Q: What does HSE06 give for In on Hf's site next to Y on Hf's site in monoclinic HfO2 (P21/c) (remark: the host may rearrange around In_Hf–Y_Hf(0))?
A: The metastable (0/1-) acceptor level above the valence band is 1.52 eV and the metastable (0/1-) acceptor level below the conduction band is 4.16 eV.

Q: What does HSE06 give for W at the Hf position (W_Hf) in ordered Hf0.5Zr0.5O2 (Pc) (modeled as an ordered alloy) (remark: some electrons of W_Hf(-6) may be the host's own; W_Hf(-6) may not be converged; the host may rearrange around W_Hf(-6))?
A: The metastable (5-/6-) transition level above the valence band is 5.44 eV and the metastable (5-/6-) transition level below the conduction band is 0.14 eV.

Q: What does HSE06 give for Ga at the Al position adjacent to a native O interstitial (Ga_Al–O_i) in sapphire (Al2O3) (remark: some electrons of Ga_Al–O_i(-4) may be the host's own; Ga_Al–O_i(-4) may not be converged)?
A: The metastable (3-/4-) transition level above the valence band is 7.09 eV and the metastable (3-/4-) transition level below the conduction band is 1.02 eV.

Q: What does HSE06 give for S at the O position adjacent to a native Ga interstitial (S_O–Ga_i) in β-Ga2O3 (C2/m) (remark: S_O–Ga_i(+3) may not be converged)?
A: The metastable (4+/3+) transition level above the valence band is 0.25 eV, the metastable (4+/3+) transition level below the conduction band is 3.93 eV, the metastable (3+/2+) triple donor level above the valence band is 3.89 eV and the metastable (3+/2+) triple donor level below the conduction band is 0.29 eV.

Q: What does HSE06 give for Cl at the O position adjacent to Mg at the Zr position (Cl_O–Mg_Zr) in monoclinic ZrO2?
A: The metastable (3+/2+) triple donor level above the valence band is 1.08 eV, the metastable (3+/2+) triple donor level below the conduction band is 4.13 eV, the metastable (0/1-) acceptor level above the valence band is 0.88 eV and the metastable (0/1-) acceptor level below the conduction band is 4.33 eV.

Task: estimate the HSE06 result for Zr at the Si position adjacent to a missing Si atom (Zr_Si–v_Si) in low quartz (SiO2) (remark: Zr_Si–v_Si(-4) can rearrange into a lower defect; Zr_Si–v_Si(-4) has rearranged away from the named sites; Zr_Si–v_Si(-4) may not be converged; Zr_Si–v_Si can rearrange into a lower defect).
Answer: metastable (3-/4-) transition level above the valence band 5.70 eV and metastable (3-/4-) transition level below the conduction band 2.09 eV